DFT results

RPBE//rev-vdW-DF2 run on reaction Ru(tmm)(CO)3* → Ru(tmm)(CO)2* + CO* on Ru(10-15) precovered with 8.9 CO per nm², 1.69 nm² cell, tmm: trimethylenemethane (remark: the clean surface's value is doubtful) finished: TS energy shift, covered minus clean surface, gas-referenced = 3.74 eV
r2SCAN+rVV10//rev-vdW-DF2 run on the reaction Rh(hfac)(CO)2* → Rh(hfac)(CO)* + CO* on Rh(211) precovered with 5.6 O per nm², 1.78 nm² cell, hfac: hexafluoroacetylacetonate (remark: the same calculation in rev-vdW-DF2 missed its lab check on clean surfaces' barriers; the slab's lower magnetic state isn't used; it binds differently on the clean surface) finished: TS energy shift, covered minus clean surface, gas-referenced = 2.08 eV
optB88-vdW//rev-vdW-DF2 run on formation of SiH2Cl* and H* from SiH3Cl* on the Co/Si-terminated CoSi(100) slab at an initial coverage of 13.7 Si* per nm², lateral cell area: 1.17 nm² (remark: the same calculation in rev-vdW-DF2 missed its lab check on clean surfaces' barriers; it binds differently on the clean surface) finished: TS energy shift, covered minus clean surface, gas-referenced = 1.34 eV
r2SCAN+rVV10//rev-vdW-DF2 run on N2H4* → 2 NH2* on acac-precovered Mo(321) (1.8 acac/nm²), 1.67 nm² cell, acac: acetylacetonate (remark: the same calculation in rev-vdW-DF2 missed its lab check on clean surfaces' barriers; the layer has a lower arrangement that the search missed; the clean surface's cell may differ in width) finished: TS energy shift, covered minus clean surface, gas-referenced = 0.10 eV
r2SCAN+rVV10//rev-vdW-DF2 run on reaction H2* → 2 H* on Al-terminated γ-TiAl(110) precovered with 11.0 Cl per nm², lateral cell area: 1.37 nm² (remark: the same calculation in rev-vdW-DF2 missed its lab check on clean surfaces' barriers; the layer has a lower arrangement that the search missed; the barrier may be too high, as the path starts above the reactants' lowest state; the surface itself rearranges; counts from the reactant's rearranged layer; the top may be too high, as its layer is in a higher form than the reactant's; may include a further rebuilding of the surface; the layer is metastable; the saddle is mainly another motion than the bond's breaking; the slab's lower magnetic state isn't used; it binds differently on the clean surface) finished: TS energy shift, covered minus clean surface, gas-referenced = 0.71 eV
RPBE//rev-vdW-DF2 run on reaction Ni(dmap)2* → Ni(dmap)* + dmap* on Al/Ni-terminated NiAl(110) precovered with 4.9 C2H5 per nm², 1.64 nm² cell, dmap: 1-dimethylamino-2-propoxide (remark: the layer rearranges into a higher form than its reference, and a lower one may exist; the clean surface was searched harder than the layer; the saddle is mainly another motion than the bond's breaking; it binds differently on the clean surface; DFT didn't follow the whole path; the clean surface's value is doubtful) finished: TS energy shift, covered minus clean surface, gas-referenced = 2.25 eV
RPBE//rev-vdW-DF2 run on loss of one H atom from adsorbed (CH3)2NNH2 to the Ir(111) surface, leaving CH3N(CH2)NH2* and H*, at a NH precoverage of 7.8 per nm², lateral cell area: 1.03 nm² (remark: the layer has a lower arrangement that the search missed; it binds differently on the clean surface) finished: TS energy shift, covered minus clean surface, gas-referenced = 1.61 eV
rev-vdW-DF2 run on the reaction Al(hfac)* → Al* + hfac* on Al-terminated θ-CuAl2(001) precovered with 8.2 F per nm², 1.83 nm² cell, hfac: hexafluoroacetylacetonate (remark: this method missed its lab check on clean surfaces' barriers; the barrier may be too high, as the path starts above the reactants' lowest state; the surface itself rearranges; the layer rearranges into a higher form than its reference, and a lower one may exist; may include a further rebuilding of the surface; the clean surface's cell may differ in width; it binds differently on the clean surface) finished: TS energy shift, covered minus clean surface, gas-referenced = 1.62 eV
r2SCAN+rVV10//rev-vdW-DF2 run on reaction SiH3CH3* → CH3* + SiH3* on Si-terminated tetragonal WSi2(112) precovered with 12.9 O per nm², lateral cell area: 1.24 nm² (remark: the same calculation in rev-vdW-DF2 missed its lab check on clean surfaces' barriers; the surface itself rearranges; the layer rearranges into a higher form than its reference, and a lower one may exist; may include a further rebuilding of the surface; it binds differently on the clean surface) finished: TS energy shift, covered minus clean surface, gas-referenced = 1.92 eV
rev-vdW-DF2 run on Si2Cl6* → SiCl2SiCl3* + Cl* on Si-terminated NbSi2(10-12) with 7.8 Cl nm⁻² preadsorbed, lateral cell area: 1.53 nm² (remark: this method missed its lab check on clean surfaces' barriers; the surface itself rearranges; counts from the reactant's rearranged layer; only an estimate, as no saddle converged; it binds differently on the clean surface) finished: TS energy shift, covered minus clean surface, gas-referenced = 2.01 eV
RPBE//rev-vdW-DF2 run on the reaction Si3H8* → SiH3SiH2SiH2* + H* on Si-terminated tetragonal MoSi2(112) precovered with 6.5 Br per nm², 1.24 nm² cell (remark: the layer has a lower arrangement that the search missed; the surface itself rearranges; the layer rearranges into a higher form than its reference, and a lower one may exist; it binds differently on the clean surface) finished: TS energy shift, covered minus clean surface, gas-referenced = 1.37 eV
rev-vdW-DF2 run on reaction SiH2I2* → SiHI2* + H* on Si-terminated MnP-type RhSi(011) (axes b < a < c) precovered with 4.4 PF3 per nm², lateral cell area: 1.58 nm² (remark: this method missed its lab check on clean surfaces' barriers; it binds differently on the clean surface; the clean surface's value is doubtful) finished: TS energy shift, covered minus clean surface, gas-referenced = 1.21 eV